Calculated properties

CaPdIn4 [Pmma, No. 51] / r²SCAN / modulus of rigidity: 23 GPa / modulus of elasticity: 61 GPa
V7Pd [Im-3m] / r²SCAN / modulus of rigidity: 44 GPa / modulus of elasticity: 124 GPa
ordered Sb2Te1.5Se1.5 [R3m, No. 160] / r²SCAN+D4 / modulus of rigidity: 19 GPa / modulus of elasticity: 47 GPa
Y4SiSe3 [I4/mmm, No. 139] / r²SCAN / modulus of rigidity: 51 GPa / modulus of elasticity: 125 GPa
HfTi2O [Cmmm, No. 65] / r²SCAN / modulus of rigidity: 107 GPa / modulus of elasticity: 263 GPa
Nb2OsB2 [P4/mnc, No. 128] / r²SCAN / modulus of rigidity: 168 GPa / modulus of elasticity: 425 GPa
Rb2CuTaTe4 [Fddd, No. 70] / r²SCAN+rVV10 / modulus of rigidity: 6 GPa / modulus of elasticity: 16 GPa
ordered Hf0.5Ti0.5Ge2 [Amm2, No. 38] / r²SCAN / modulus of rigidity: 77 GPa / modulus of elasticity: 190 GPa
Sr3Pd3In [Cmcm, No. 63] / r²SCAN / modulus of rigidity: 20 GPa / modulus of elasticity: 52 GPa
Pb5Te6 [C2/m] / r²SCAN+rVV10 / modulus of rigidity: 10 GPa / modulus of elasticity: 27 GPa
LiCoSbO4 [Imma, No. 74] / r²SCAN+U+rVV10 / modulus of rigidity: 60 GPa / modulus of elasticity: 152 GPa
Pr2Rh2Cu [C2/c, No. 15] / r²SCAN / modulus of rigidity: 26 GPa / modulus of elasticity: 71 GPa